Calculated properties

r²SCAN run on Sb1 Sc1 Sr1 in I4/mmm, No. 139, neutral antimony antisite on the scandium site (Sb(Sc)), 30 atoms per supercell finished: mean outward displacement of first-shell atoms from the defect site = -0.029 Å, maximum host-atom displacement = 0.399 Å
HSE run on Sr2CoGe2O7 in P-421m, neutral O vacancy (next to 2 Ge), 48-atom cell finished: mean outward displacement of first-shell atoms from the defect site = -0.324 Å, maximum host-atom displacement = 0.367 Å
r²SCAN run on Cu7 Ir1 in Fm3̄m, No. 225, neutral copper antisite on the iridium site (Cu(Ir)), 32 atoms per supercell finished: mean outward displacement of first-shell atoms from the defect site = -0.025 Å, maximum host-atom displacement = 0.025 Å
r²SCAN run on Fe2 Nb2 Y1 in I4/mmm, No. 139, neutral iron vacancy (V(Fe)), 25 atoms per supercell (remark: doubtful) finished: mean outward displacement of first-shell atoms from the defect site = -0.357 Å, maximum host-atom displacement = 1.067 Å
r²SCAN run on Ga1 Ni1 V1 in P6₃/mmc, No. 194, neutral gallium vacancy (Vac(Ga)), 36 atoms per supercell finished: mean outward displacement of first-shell atoms from the defect site = -0.219 Å, maximum host-atom displacement = 1.236 Å
GGA-PBEsol run on MgCd4S5 in I-4m2, neutral S vacancy (site 2 of 3), 30-atom cell finished: mean outward displacement of first-shell atoms from the defect site = -0.453 Å, maximum host-atom displacement = 0.456 Å
HSE run on Cd5 Se8 Zn3 in P3m1, No. 156, neutral selenium vacancy (V(Se)) (site 1 of 8), 48 atoms per supercell finished: mean outward displacement of first-shell atoms from the defect site = -0.341 Å, maximum host-atom displacement = 0.559 Å
r²SCAN run on Ag1 Cu1 In4 in Fmmm, No. 69, neutral copper vacancy (V(Cu)), 24 atoms per supercell finished: mean outward displacement of first-shell atoms from the defect site = -0.047 Å, maximum host-atom displacement = 0.082 Å
r²SCAN run on Pd3 Ti1 in I4/mmm, No. 139, neutral palladium vacancy (V(Pd)) (site 2 of 2), 32 atoms per supercell finished: mean outward displacement of first-shell atoms from the defect site = -0.050 Å, maximum host-atom displacement = 0.105 Å
r²SCAN run on YAg2Si2 in I4/mmm, neutral Si-on-Ag antisite, 25-atom cell finished: mean outward displacement of first-shell atoms from the defect site = -0.076 Å, maximum host-atom displacement = 0.077 Å
r²SCAN run on Au3 Ca3 Mg2 in P3̄1m, No. 162, neutral calcium vacancy (V(Ca)), 48 atoms per supercell finished: mean outward displacement of first-shell atoms from the defect site = 0.005 Å, maximum host-atom displacement = 0.182 Å
r²SCAN run on In1 K2 O4 Tl1 in P2/m, No. 10, neutral indium antisite on the thallium site (In(Tl)), 32 atoms per supercell finished: mean outward displacement of first-shell atoms from the defect site = -0.079 Å, maximum host-atom displacement = 0.082 Å
r²SCAN run on Ni2 Sb1 Sn1 in P6̄m2, No. 187, neutral antimony vacancy (V(Sb)), 32 atoms per supercell finished: mean outward displacement of first-shell atoms from the defect site = 0.082 Å, maximum host-atom displacement = 0.087 Å
r²SCAN run on Au1 Nb1 Pd14 in P4/mmm, No. 123, neutral niobium antisite on the palladium site (Nb(Pd)) (site 2 of 5), 32 atoms per supercell finished: mean outward displacement of first-shell atoms from the defect site = -0.052 Å, maximum host-atom displacement = 0.061 Å
r²SCAN run on La2Rh4Ge3Si in P-4m2, neutral Ge-on-Si antisite, 40-atom cell finished: mean outward displacement of first-shell atoms from the defect site = 0.055 Å, maximum host-atom displacement = 0.057 Å
r²SCAN run on Mo9 Ni1 Si6 in C2, No. 5, neutral silicon vacancy (V(Si)) (next to 9 Mo and 1 Ni), 32 atoms per supercell finished: mean outward displacement of first-shell atoms from the defect site = -0.036 Å, maximum host-atom displacement = 0.261 Å